Calculated properties

Within r2SCAN with semicore states, an O atom (bonded to 1 In and 3 Zn at 1.95 to 2.25 Å) in amorphous phase of In-Ga-Zn-O with 3:2:1 cation stoichiometry (melt-quench model no. 7, without defects) (remark: such values missed their lab check; a learned potential made the glass; the sign means little, as η is near 1) is found to have an oxygen-17 quadrupolar coupling C_Q of -2.03 MHz. An O atom (bonded to 2 In and 2 Ga; 3.38 Å from the defect) at interstitial H (charge -1; as H on metal; nearest metals Ga at 1.6 Å, In at 2.1 Å, Ga at 2.8 Å, Ga at 2.8 Å and Ga at 2.8 Å) in amorphous In-Ga-O with In:Ga = 1:2 was studied in LAK on r2SCAN geometries (remark: such values missed their lab check; a learned potential made the glass; usually not the lowest form at this charge; the sign means little, as η is near 1), where its oxygen-17 quadrupolar coupling C_Q equals -2.17 MHz. Within DFT-r2SCAN, an O atom (neighbours In at 2.10 Å (which has 5 O), In at 2.15 Å (3 O), In at 2.20 Å (6 O); 3.15 Å from the defect) at an O vacancy (charge 0; the missing O was bonded to 3 In; nearest metals In at 1.6 Å, In at 2.0 Å, In at 2.4 Å, Zn at 3.1 Å and In at 3.5 Å) in amorphous In-Zn-O with In:Zn = 2:1 (remark: such values missed their lab check; a learned potential made the glass) is found to have an oxygen-17 quadrupolar coupling C_Q of 5.43 MHz and a quadrupolar asymmetry parameter ηQ of 0.54. Within LAK on r2SCAN geometries, an O atom (bonded to 1 In and 2 Ga; 3.80 Å from the defect) at an O vacancy (charge 0; the missing O was bonded to 1 In and 2 Ga; nearest metals Ga at 1.3 Å, In at 1.9 Å, Ga at 2.0 Å, Zn at 3.3 Å and Ga at 3.4 Å) in amorphous phase of In-Ga-Zn-O with 1:4:1 cation stoichiometry (remark: such values missed their lab check; a learned potential made the glass) is found to have an oxygen-17 quadrupolar coupling C_Q of 5.80 MHz. An O atom (bonded to 3 Ga at 1.87 to 2.15 Å) in amorphous In-Ga-O with In:Ga = 1:5 (melt-quench model no. 7, without defects) was studied in r2SCAN with semicore states (remark: such values missed their lab check; a learned potential made the glass), where its oxygen-17 quadrupolar coupling C_Q equals 3.12 MHz. An O atom (neighbours Ga at 1.92 Å (which has 4 O), Ga at 1.99 Å (5 O), In at 2.29 Å (5 O), In at 2.49 Å (5 O); 2.53 Å from the defect) at an O vacancy (charge +2; the missing O was bonded to 2 In and 2 Ga; nearest metals Ga at 2.1 Å, In at 2.3 Å, Ga at 2.4 Å, In at 2.7 Å and Ga at 3.3 Å) in amorphous phase of In-Ga-Zn-O with 2:3:1 cation stoichiometry was studied in HSE06 on r2SCAN geometries (remark: such values missed their lab check; a learned potential made the glass), where its oxygen-17 quadrupolar coupling C_Q equals -2.57 MHz and its quadrupolar asymmetry parameter ηQ equals 0.50. Within HSE06 on r2SCAN geometries, an O atom (bonded to 3 Ga; 3.73 Å from the defect) at interstitial H (charge -1; as a hydroxyl; nearest metals Ga at 2.5 Å, Ga at 2.5 Å, Ga at 2.7 Å, Ga at 2.9 Å and Ga at 3.1 Å) in amorphous Ga2O3 (remark: such values missed their lab check; a learned potential made the glass; metals trap two of the electrons; the sign means little, as η is near 1) is found to have an oxygen-17 quadrupolar coupling C_Q of 4.83 MHz. Within LAK on r2SCAN geometries, an O atom (bonded to 2 Ga and 1 Zn; 3.76 Å from the defect) at interstitial H (charge +1; as a hydroxyl; nearest metals Ga at 2.4 Å, Ga at 2.5 Å, Ga at 2.7 Å, Ga at 3.1 Å and Ga at 3.4 Å) in amorphous Ga-Zn-O with Ga:Zn = 5:1 (remark: such values missed their lab check; a learned potential made the glass; includes a lasting rearrangement of the glass) is found to have an oxygen-17 quadrupolar coupling C_Q of 4.93 MHz.